Simulation summary

| Compound | Method | Remark | Thermochemical onset at 0 K [eV] |
|---|---|---|---|
| gas-phase dissociative ionization e⁻ + TiCpCl2 → TiCl2 + Cp⁺ + 2 e⁻ | CCSD(T)//ωB97X-D3(BJ) | not checked against measurements | 12.68 |
| the gas-phase dissociative electron attachment e⁻ + GeMe3(OAc) → GeMe3⁻ + OAc | B2GP-PLYP-D3(BJ)//ωB97X-D3(BJ) | not checked against measurements | 3.31 |